an extra Y atom in amorphous TiO2, charge +3, mean over cells
functional: DD-PBE0 on r²SCAN geometries
remark: not checked against measurements; a learned potential made the glass; a lower path may be missing
barrier to diffuse 10 Å from its lowest-energy site: 3.28 eV

SiMe3(NHSiMe3) adsorbed on fluorinated anatase TiO2(101), with 5.2 terminal F and 5.2 bridging F per nm², coverage 0.86 per nm², intact
functional: r²SCAN+rVV10
remark: the gap nearly closes, so it's sensitive to the cell and method
deformation energy of the substrate: 0.07 eV
energy cost of distorting the adsorbate from its free geometry to its adsorbed geometry: 0.03 eV
adsorbate-surface interaction energy E_int at the adsorbed geometry: -0.78 eV
nonlocal dispersion contribution to the adsorption energy: -0.45 eV

non-crystalline In–Ga–Zn oxide with [In]:[Ga]:[Zn] = 5:1:6, O atom (bonded to 3 In and 1 Ga; 3.04 Å from the defect) at an O vacancy (charge +2; the missing O was bonded to 3 In; nearest metals In at 2.1 Å, In at 2.3 Å, In at 2.4 Å, In at 3.0 Å and In at 3.2 Å)
functional: DFT (r2SCAN)
remark: not checked against measurements; a learned potential made the glass; without the cell's charged background, about 0.2 eV higher per unit of positive charge; with the core hole its sign may differ
O 1s XPS binding energy shift (initial-state approximation) referenced to the mean of all O sites in the defect-free film: 0.17 eV
initial-state contribution to the O 1s binding energy shift, referenced to the same atom with no defect present: -0.23 eV

initially bare W(110), after adsorbing 1.2 S per nm², reaction 1/2 S2(g) → S(surface), 0.85 nm² cell
functional: rev-vdW-DF2//r²SCAN+rVV10
remark: r2SCAN+rVV10 missed its lab check
average ΔE of reaction over the coverage range from zero to the present coverage: -3.79 eV